{"formula": "tetragonal NaNiGa2Ge", "sg": "I4mm, tetragonal", "xc": "r2SCAN", "density [g/cm³]": 5.58, "cohesive energy [eV/atom]": 3.23, "states at Fermi level [per eV per atom]": 0.421}
{"formula": "tetragonal MgMnGa2", "sg": "P4/mmm, tetragonal", "case": "(102) surface", "xc": "r2SCAN", "surface energy [J/m2]": 0.84}